## C (#227), Sn–vacancy pair
r2SCAN results
(2+/+) thermodynamic transition level above the valence band edge: -0.25 eV
(+/0) thermodynamic transition level above the valence band edge: 0.44 eV
(0/-) thermodynamic transition level above the valence band edge: 1.86 eV
(-/2-) thermodynamic transition level above the valence band edge: 2.71 eV

## CsSbF6 (R-3), Si on Sb's site
DD-RSH-CAM results
(+/0) thermodynamic transition level above the valence band edge: 5.13 eV
(+/0) thermodynamic transition level below the conduction band edge: 7.29 eV
(0/-) thermodynamic transition level above the valence band edge: 5.84 eV
(0/-) thermodynamic transition level below the conduction band edge: 6.58 eV

## sphalerite TeZn, Te monovacancy neighboring an Al atom occupying a Zn lattice site
HSE06 results
remark: Al_Zn–v_Te can rearrange into a lower defect
total magnetic moment in charge state +3: 0 μB
total magnetic moment in charge state +1: 0 μB

## anatase O$_2$Ti, interstitial Na diffusion, 1+ charge state
HSE06 results
remark: this method missed its lab check
migration energy E$_m$ for 3D transport: 0.49 eV

## OSeTh (#129), N atom occupying a Se lattice site, in the growth limit that most favours this defect
r²SCAN with HSE06 band edges results
ΔE$_f$(q = +3) with the Fermi energy at the VBM: 2.87 eV
ΔE$_f$(q = +1) with the Fermi energy at the VBM: 2.86 eV
ΔE$_f$(q = 0) with the Fermi energy at the VBM: 3.14 eV
ΔE$_f$(q = -1) with the Fermi energy at the VBM: 3.56 eV

## Ta3S5 (P1), (01-1) surface, ending in Ta over 5 S and, on the other side, ending in 5 S over 5 Ta, 5 S and Ta
r2SCAN results
average surface energy: 0.75 J m-2
average isotropic surface stress (positive = tensile): -1.1 N/m

## 15R-CSi, B atom occupying a C lattice site, site at 0 0 0.05, multiplicity 3, Wyckoff letter a
r²SCAN with HSE06 band edges results
remark: further charges may be stable
(0/-) thermodynamic transition level above the valence band edge: 0.92 eV
(0/-) thermodynamic transition level below the conduction band edge: 1.93 eV
measured: CSi (15R, R3m): defect level above the valence band = 0.39 eV (for B, acceptor, shallow boron level), defect level above the valence band = 0.39 eV (for B, acceptor, shallow level)

## mawsonite (Cu$_6$Fe$_2$S$_8$Sn), (110) slab, half a layer of Cu termination above 2 S
r2SCAN results
surface energy per unit area: 0.4 J m-2

## Cd$_4$S$_5$Zn (#160), native S interstitial
r²SCAN with HSE06 band edges results
(2+/+) thermodynamic transition level above the valence band edge: 0.10 eV
(2+/+) thermodynamic transition level below the conduction band edge: 2.10 eV
(+/0) thermodynamic transition level above the valence band edge: 0.59 eV
(+/0) thermodynamic transition level below the conduction band edge: 1.61 eV

## Rb2In2(Te4O10)(TeO3)2 (P-1), interstitial O
r²SCAN with HSE06 band edges results
remark: further charges may be stable
(2+/0) thermodynamic transition level above the valence band edge: 0.90 eV
(2+/0) thermodynamic transition level below the conduction band edge: 3.40 eV
(-/2-) thermodynamic transition level above the valence band edge: 2.49 eV
(-/2-) thermodynamic transition level below the conduction band edge: 1.82 eV

## MgNi$_4$O$_8$ (10$\bar{1}$4) surface (#166), half a layer of Ni termination above 2 O, from the bulk band edges
r²SCAN+U results
E$_{vac}$ − E$_{CBM}$: 5.5 eV

## LiMg4Os2H13 (P63/mmc), (0001) surface, ending in MgH3 over Os, from the bulk band edges
HSE06 results
E$_{vac}$ − E$_{CBM}$: 1.4 eV

## Na$_4$P$_4$O$_8$N$_4$H$_4$·2H$_2$O (10$\bar{1}$) surface (#15), H termination above H, NaO and O, from the bulk band edges
r2SCAN results
E$_{vac}$ − E$_{CBM}$: 0.9 eV

## Ag$_2$Se$_4$V (#111)
r²SCAN+rVV10 results
E$_{exfol}$: 19.3 meV/Å^2
exfoliation energy E$_{exf}$: 96 meV per atom
interlayer binding energy for an energetically more favourable stacking: 22.0 meV/Å^2
monolayer density of states at the Fermi level: 0.70 per eV per atom
monolayer work function: 5.83 eV

## GaN$_4$PZn$_2$ (#82), antisite N on the Ga sublattice, assuming phase equilibrium with the bulk decomposition products
r²SCAN with HSE06 band edges results
ΔE$_f$(q = +2) with the Fermi energy at the VBM: 6.32 eV
ΔE$_f$(q = +1) with the Fermi energy at the VBM: 7.04 eV
ΔE$_f$(q = 0) with the Fermi energy at the VBM: 8.33 eV
ΔE$_f$(q = -1) with the Fermi energy at the VBM: 10.63 eV
ΔE$_f$(q = -2) with the Fermi energy at the VBM: 14.20 eV

## rock-salt BaS (#225), Eu atom occupying a Ba lattice site
HSE06 results
(+/0) thermodynamic transition level above the valence band edge: 1.07 eV
(+/0) thermodynamic transition level below the conduction band edge: 2.05 eV

## OSZn$_2$ (#122), Al atom occupying a Zn lattice site
r²SCAN with HSE06 band edges results
(+/0) thermodynamic transition level above the valence band edge: 2.53 eV
(+/0) thermodynamic transition level below the conduction band edge: 0.03 eV

## As$_4$La$_2$Rh$_3$Ru (112) surface (#115), RhAs termination above La$_2$RuRhAs$_2$
r2SCAN results
tensile surface stress τ averaged over in-plane directions: 1.8 N/m

## BiCuF$_6$ (#12)
r²SCAN+rVV10 results
Cu-projected spin moment magnitude from a calculation with spin-orbit coupling: 1.19 μB

## Fe2P2O7 (P-1), (010) surface, ending in 2 O over Fe
r²SCAN+U results
on-site magnetic moment μ of the outermost Fe atoms: 3.38 μB

## MgSe$_{0.378}$S$_{0.622}$ (#216), randomly substituted solid solution
HSE06 results
calculated band gap including spin-orbit coupling: 3.95 eV
calculated E$_g$ bowing factor: 0.86 eV
band gap bowing with SOC: 0.95 eV

## Heusler GaHfNi$_2$ (111) surface, Ni termination above Ga and, on the other side, Hf termination above Ni
r2SCAN results
average surface energy: 2.14 J m-2
average isotropic surface stress (positive = tensile): 4.6 N/m

## Bi$_2$O$_{12}$PdSe$_4$ (100) surface (#14), O termination above BiO, from the bulk band edges
r2SCAN results
IP: 6.6 eV

## Nb$_3$Se$_4$ (#176), isolated Al solute atom
r2SCAN results
remark: it replaces Nb
dissolution energy at saturation: 1.07 eV
misfit volume ΔV: 7.2 Å³ per solute atom

## BaC$_2$O$_4$ (012) surface (#2), 2 O termination above O
r2SCAN results
calculated band gap at the surface: 3.25 eV

## BiO$_3$Y (#62), Zr atom occupying an Y lattice site
r²SCAN with HSE06 band edges results
(+/-) thermodynamic transition level above the valence band edge: 2.72 eV
(+/-) thermodynamic transition level below the conduction band edge: 1.23 eV

## AlCTa$_2$ MAX phase (10$\bar{1}$0) surface (#194), half a layer of C termination above Ta$_2$Al
r2SCAN results
tensile surface stress τ averaged over in-plane directions: 1.6 N/m

## AgGaTe$_2$ (#122), neutral Ga monovacancy, Ga-rich
r²SCAN+rVV10 results
energy of formation with atoms fixed at their unrelaxed positions: 3.02 eV

## CdMg$_2$S$_2$Se (#36), N atom occupying a Se lattice site
r²SCAN+rVV10 with HSE06 band edges results
luminescence band width at 300 K for capture of an electron by the defect with charge 0: 0.48 eV

## Ti5Se4 (I4/m), (100) surface, ending in Se over Ti
r2SCAN results
tensile surface stress τ averaged over in-plane directions: -0.3 N/m

## wurtzite AlN, nitrogen–aluminum divacancy
HSE06 results
total magnetic moment in charge state +1: 1 μB
total magnetic moment in charge state 0: 0 μB
total magnetic moment in charge state -1: 1 μB
total magnetic moment in charge state -2: 0 μB

## MgSe$_2$Zn (#160), Li atom occupying a Zn lattice site, in the growth limit that most favours this defect
r²SCAN+rVV10 with HSE06 band edges results
remark: further charges may be stable
ΔE$_f$(q = +1) with the Fermi energy at the VBM: 1.61 eV
ΔE$_f$(q = 0) with the Fermi energy at the VBM: 0.99 eV
ΔE$_f$(q = -1) with the Fermi energy at the VBM: 1.57 eV